DFT results

With ωB97X-D3(BJ), we obtain for gaseous Mo(MeCp)(NO)⁻ (quartet, anion of: (methylcyclopentadienyl)(nitrosyl)molybdenum) a shortest Mo-C distance (center to ligand) of 2.433 Å, a longest Mo-C distance (center to ligand) of 2.476 Å, a Mo-N distance of 1.749 Å and a MeCp-Mo-N angle of 148 degrees.
Calculations on gaseous Mo(EtCp)(CO)(NO) (name: carbonyl(ethylcyclopentadienyl)(nitrosyl)molybdenum) with ωB97X-D3(BJ) yield a shortest Mo-C distance (center to ligand) of 1.967 Å, a longest Mo-C distance (center to ligand) of 2.391 Å, a Mo-N distance of 1.774 Å, a C-Mo-EtCp angle of 119 degrees, a C-Mo-N angle of 92 degrees and a EtCp-Mo-N angle of 124 degrees.